Computed values

amorphous InGaZnO4 (a-InGaZnO4), O atom (neighbours Zn at 1.96 Å (which has 4 O), Zn at 2.03 Å (4 O), In at 2.19 Å (6 O), In at 2.23 Å (6 O); 2.58 Å from the defect) at an O vacancy (charge +2; the missing O was bonded to 1 Ga and 2 Zn; nearest metals Zn at 2.2 Å, Ga at 2.5 Å, Zn at 2.8 Å, Ga at 3.1 Å and Ga at 3.5 Å) | r2SCAN with a full core hole (remark: such values missed their lab check; a learned potential made the glass) | O K-edge NEXAFS onset shift referenced to the same atom without the defect: 0.27 eV | shift of the intensity-weighted mean energy of the O K-edge absorption vs. the same atom with the defect absent: -0.30 eV